First-principles data

1. InTi7N2 in Fm-3m: r²SCAN density of states N(E) averaged over approximately EF ± 0.2 eV 1.039 states/eV per atom